DFT results

When a (110)-oriented surface of AgTiO(AsO$_{4}$) (C2/c) (top layer O, then AgOAs) is calculated with r2SCAN meta-GGA, the mean of the two principal surface stresses (tension positive) is 1.8 N/m.
We ran r2SCAN meta-GGA on tetragonal SmPt₂Si₂(101) surface (P4/nmm, no. 129) (a half-occupied layer of Sm termination above PtSi) and found that its mean of the two principal surface stresses (tension positive) is 1.4 N/m.